Computed values

the aqueous cleavage of the Ge-Si bond of GeH(GeH3)2-SiH3 (a cluster model of SiGe) by F⁻, 3 further explicit waters, etchant at 1 mol/L, direct path with no adduct by ωB97M-V/SMD//B3LYP-D4 (remark: this method missed its lab check; no saddle was found, so a constrained structure stands in for it) -> electronic energy of the first transition state relative to the separated reactants (Ge-F forms and Ge-Si breaks) 115.7 kJ/mol, electronic energy of the second transition state relative to the separated reactants (Ge-O forms) 113.7 kJ/mol